First-principles data

[r2SCAN] phi-Mn3Al10: calculated bandgap energy = 0.00 eV
[r²SCAN+rVV10] CuSeS3 [P2_1, monoclinic]: mean atomic volume = 20.1 Å³/atom